First-principles data

EV93 gives the (100) surface of SrCaAg (I4mm) (9.5 Å film) a work function φ of 2.7 eV. MS2 gives Cs2K2CdAsP (R3m) (remark: doubtful: it includes the strain energy of another functional's geometry) a ΔE_f of -0.4 eV/atom. vdW-DF3-opt2 predicts that ordered Ga0.25Al0.75P0.5As0.5 (Amm2) has a m_h* (harmonic average over directions) of 0.244 mₑ. HISS predicts that the (100) facet of SrHN (Cmcm) (12.9 Å thick film) has an electron affinity χ of 1.0 eV. r2SCAN meta-GGA predicts that W_{Mo} (q = 0) (next to 4 Mo and 4 W) in ordered W0.625Mo0.375 (Pmm2) (32-atom host supercell, W-rich regime) has an energy of formation of 0.0 eV. HSE06 hybrid DFT gives the (10-11) facet of In3Ti4 (P6_3/m) (7.8 Å thick film) a theoretical electronic band gap of 0.0 eV. BLYP predicts that Ga substituting for In in Ni3In (P63/mmc) (1 in 6) has a density of states N(E) averaged over approximately E_F ± 0.4 eV of 1.102 states/eV per atom, a net μ_spin per cell of 2.964 μ_B and a largest on-site spin moment of 0.182 μ_B. TPSS gives H_{i} (q = 0) in NbAuS3 (Cmcm) (30-atom supercell, referenced to the pure elements) (remark: doubtful: it includes the strain energy of another functional's geometry) an energy of formation of 0.8 eV. MACE-MPA-0+D3(BJ) (machine-learned potential) gives Bi2BaB2O7 (R32) a highest Γ-point phonon frequency of the simulation cell of 880.2 cm-1. r2SCAN meta-GGA predicts that the (010) facet of ytterbium(II) bromide (YbBr2) (Pnnm) (10.1 Å thick film) (remark: 4f levels left out) has an ionisation energy of 7.7 eV. DFT-LDA predicts that SrY3Zn4 (P4/mmm) has a density of states N(E) averaged over approximately E_F ± 0.4 eV of 0.837 states/eV per atom. DFT (PBEsol) gives Hg3Cd3MgS7 (Cm) a bulk modulus K of 60 GPa. HSE12s predicts that the (111) facet of Rh3Ir (Pm-3m) (6.6 Å thick film) has a theoretical electronic band gap of 0.0 eV. DFT-LDA predicts that SnAg2MgSe4 (I-42m) (remark: doubtful: it includes the strain energy of another functional's geometry) has a ΔE_f of -0.4 eV/atom. r2SCAN+D3(BJ)-ATM predicts that the (110) facet of AuY2Mg (P4/mmm) (5.2 Å thick film) has a work function φ of 3.6 eV. DFT (PBEsol) predicts that the (110) facet of GaAgCs2Cl6 (Fm-3m) (10.8 Å thick film) has an electron affinity χ of 4.9 eV.